{"formula": "ScYLi₂I₈", "sg": "No. 12", "xc": "PBE0-1/3", "remark": "doubtful: it includes the strain energy of another functional's geometry", "E_mix (ref. LiYI₄ and LiScI₄, both P2/m) [meV atom⁻¹]": 1.254}
{"formula": "PbMg₂GeN₄", "sg": "No. 31", "case": "on the lattice of Mg2SnGeN4", "xc": "r2SCAN", "remark": "doubtful", "mean electronic dielectric constant ε_∞": 6.066, "polarization-averaged long-wavelength refractive index": 2.463}
{"formula": "InAl3AsSb3", "sg": "Cm", "xc": "WC", "average electron effective mass [m₀]": 0.08}
{"formula": "SnNbZr", "sg": "No. 139", "xc": "HSE06", "volume per atom [Å³/atom]": 21}
{"formula": "Ti₂CdC", "sg": "No. 8", "xc": "PBEsol", "a-axis length [angstrom]": 5.307, "lattice parameter b [angstrom]": 3.063, "length of lattice vector c [angstrom]": 7.384, "crystallographic density D_x [g cm⁻³]": 6.273, "mean NN distance [angstrom]": 2.325, "average distance d_avg from Cd to the 12 nearest atoms [angstrom]": 3.050}
{"formula": "K4SnGeSe2Te2", "sg": "Pm", "xc": "BLYP", "average electron effective mass [m₀]": 0.36}
{"formula": "Ga₃In₂As₄Sb", "sg": "No. 160", "case": "-1% biaxial strain in the (0001) plane", "xc": "PBEsol", "volume per atom [Å³/atom]": 26}
{"formula": "InScYMg", "sg": "No. 216", "xc": "HSE06", "formation enthalpy [eV per atom]": -0.4}